First-principles data

## cubic O₃RaZr (Pm3̄m, #221)
r2SCAN+rVV10 results
G-modulus: 102 GPa
tensile modulus: 254 GPa

## rhombohedral Ge₂Po₆Ra₃ (R3̄c, #167)
r²SCAN results
bulk modulus K: 17 GPa